Calculated properties

Within HSE06 hybrid DFT, Al_Si near the interface of the SiO₂-capped polar faces of Al₀.₂₅Ga₀.₇₅N (depth 1.9 Å in a-SiO₂ from interface 2 with the N face (000-1) of Al₀.₂₅Ga₀.₇₅N, site with 1 N and 3 O neighbours) (remark: one site in one model; includes a wider rearrangement of the stack; involves a charge at which the stack's own anions bond to each other; this method missed its lab check) is found to have a Hubbard U of the defect level, U_eff, with q = 0 as the middle charge state of 0.22 eV.

Within r2SCAN meta-GGA, Si on Hf's site near the interface of monoclinic HfO2(001) on amorphous SiO2 (5.8 Å into monoclinic HfO₂ from interface 1, site bonded to 7 O) (remark: one site in one model; the same calculation in HSE06 missed its lab check) is found to have a Hubbard U of the defect level, U_eff, with q = -1 as the middle charge state of 0.21 eV.

a near-interface V_Ga at Al₂SiO₅/GaN(0001) (0.8-Å depth in GaN relative to interface 1, (0001) (Ga-polar) GaN face adjoining Al₂SiO₅, bonded to 3 N plus 1 O atoms) was studied in r2SCAN meta-GGA (remark: one site in one model; the defect moves or rebonds away from this site; includes a wider rearrangement of the stack; not converged with the cell's size; the same calculation in HSE06 missed its lab check), where its Hubbard U of the defect level, U_eff, with q = +3 as the middle charge state equals 1.38 eV and its Hubbard U of the defect level, U_eff, with q = +2 as the middle charge state equals -0.15 eV.

Within HSE06 hybrid DFT, In on Si's site near the interface of amorphous SiO2 on amorphous InGaZnO4 (1.4 Å into the amorphous SiO2 from interface 1, at a site bonded to 4 O) (remark: one site in one model; this method missed its lab check) is found to have a Hubbard U of the defect level, U_eff, with q = 0 as the middle charge state of 0.31 eV.

Within HSE06 hybrid DFT, C on Si's site near the interface of nitrided SiO2 on the polar faces of 4H-SiC (1.1 Å into the 4H-SiC from interface 2, the C face, (000-1), of 4H-SiC against nitrided SiO2, at a site bonded to 2 C + 2 N) (remark: one site in one model; this method missed its lab check) is found to have a Hubbard U of the defect level, U_eff, with q = -2 as the middle charge state of 1.78 eV.

Within HSE06 hybrid DFT, nitrogen vacancy (V_N) in the vicinity of the Si₃N₄/Si(111) interface (at a depth of 4.5 Å in amorphous Si₃N₄ from interface 1, 3-fold coordinated by Si) (remark: one site in one model; this method missed its lab check) is found to have a Hubbard U of the defect level, U_eff, with q = 0 as the middle charge state of -0.91 eV.

oxygen vacancy near the a-La₂O₃/a-HfO₂ interface (d = 0.5 Å from interface 1 into a-HfO₂, first shell 2 Hf / 2 La) was studied in HSE06 hybrid DFT (remark: one site in one model; a lower structure may be missing; this method missed its lab check), where its Hubbard U of the defect level, U_eff, with q = +1 as the middle charge state equals 0.05 eV.

Ga vacancy (V_Ga) near the heterojunction of pseudomorphic Al₀.₂₅Ga₀.₇₅N with GaN(0001) (3.5 Å deep in Al₀.₂₅Ga₀.₇₅N, from interface 2 (N-polar (000-1) GaN against Al₀.₂₅Ga₀.₇₅N), 4-fold N coordinated) was studied in HISS (remark: one site in one model; the same calculation in HSE06 missed its lab check), where its Hubbard U of the defect level, U_eff, with q = -1 as the middle charge state equals 0.51 eV and its Hubbard U of the defect level, U_eff, with q = -2 as the middle charge state equals 0.46 eV.

Within TASK, a Si vacancy close to the Si(001)/SiO₂ interface in model no. 3 (7.6 Å from interface 1 into the Si, bonded to 4 Si atoms) (remark: one site in one model; the same calculation in HSE06 missed its lab check) is found to have a Hubbard U of the defect level, U_eff, with q = +1 as the middle charge state of 0.43 eV, a Hubbard U of the defect level, U_eff, with q = 0 as the middle charge state of 0.52 eV and a Hubbard U of the defect level, U_eff, with q = -1 as the middle charge state of 0.24 eV.

Within TASK, interstitial H near the interface of Al2O3 on In0.5Ga0.5As(110) (0.1 Å into the In0.5Ga0.5As from interface 2, the lower (110) face of In0.5Ga0.5As against Al2O3, bonded to 1 As at charge +1, bonded to 1 Ga at charge -1) (remark: one site in one model; its depth differs with its charge; the same calculation in HSE06 missed its lab check) is found to have a Hubbard U of the defect level, U_eff, with q = 0 as the middle charge state of -1.19 eV.

Within r2SCAN meta-GGA, an Al vacancy near the interface of pseudomorphic Al0.5Ga0.5N on GaN(0001) (1.0 Å into the Al0.5Ga0.5N from interface 2, the N face, (000-1), of GaN against Al0.5Ga0.5N, at a site bonded to 4 N) (remark: one site in one model; the same calculation in HSE06 missed its lab check) is found to have a Hubbard U of the defect level, U_eff, with q = -1 as the middle charge state of 0.43 eV and a Hubbard U of the defect level, U_eff, with q = -2 as the middle charge state of 0.33 eV.

an O vacancy near the interface of Hf0.5Zr0.5O2/SiO2 on Si(001) (1.3 Å into the amorphous SiO2 from interface 4, the lower (001) face of Si against SiO2, at a site bonded to 2 Si) was studied in HISS (remark: one site in one model; the same calculation in HSE06 missed its lab check), where its Hubbard U of the defect level, U_eff, with q = +1 as the middle charge state equals -0.98 eV.

Within HISS, interstitial H near the interface of Al2O3 on Al0.25Ga0.75N(0001) (5.0 Å into the Al0.25Ga0.75N from interface 2, the N face, (000-1), of Al0.25Ga0.75N against Al2O3, bonded to 1 N at charge +1, bonded to 1 Al + 2 Ga at charge -1) (remark: one site in one model; the same calculation in HSE06 missed its lab check) is found to have a Hubbard U of the defect level, U_eff, with q = 0 as the middle charge state of -1.99 eV.

Within HSE06 hybrid DFT, near-interface Zn_Hf in an a-HfO₂/a-InGaZn₄O₇ stack (at a depth of 5.9 Å in amorphous HfO₂ from interface 1, 6-fold coordinated by O) (remark: one site in one model; includes a wider rearrangement of the stack; involves a charge at which the stack's own anions bond to each other; not converged with the cell's size; this method missed its lab check) is found to have a Hubbard U of the defect level, U_eff, with q = -1 as the middle charge state of -0.90 eV.